According to hybrid DFT (HSE06), aluminum on the silicon site near the interface of Si3N4 on polar-face Al0.25Ga0.75N (1.7 Å on the a-Si3N4 side of interface 1, Al0.25Ga0.75N(0001) metal face, site bonded to 4 N atoms) (remark: one site in one model; this method missed its lab check) has an energy of the 0/-1 transition level relative to the valence-band edge of Al0.25Ga0.75N of 1.15 eV, a conduction band minimum of Al0.25Ga0.75N minus the (0/-1) charge transition level of 2.57 eV, a thermodynamic transition level ε(0/-1) relative to the valence band maximum of amorphous Si3N4 of 0.48 eV and an energy from the 0/-1 transition level up to the amorphous Si3N4 CBM of 3.96 eV. According to TASK, a vacancy on the Ga site near the interface of SiO2 on both polar surfaces of Al0.25Ga0.75N (0.8 Å into the Al0.25Ga0.75N from interface 1, the metal face, (0001), of Al0.25Ga0.75N against SiO2, at a site bonded to 3 N + 1 O) (remark: one site in one model; includes a wider rearrangement of the stack; not converged with the cell's size; the same calculation in HSE06 missed its lab check) has an energy of the -2/-3 transition level relative to the valence-band edge of Al0.25Ga0.75N of 2.20 eV. According to HISS, near-interfacial aluminum vacancy in the Al2O3/Al0.25Ga0.75N(0001) system (in Al0.25Ga0.75N, 4.1 Å from interface 2 (Al0.25Ga0.75N (000-1), N face, against Al2O3), 4 N neighbours) (remark: one site in one model; a metastable level in HSE06; the defect moves or rebonds away from this site; a broken-symmetry spin state; the same calculation in HSE06 missed its lab check) has an energy of the +2/+1 transition level relative to the valence-band edge of Al0.25Ga0.75N of 0.78 eV.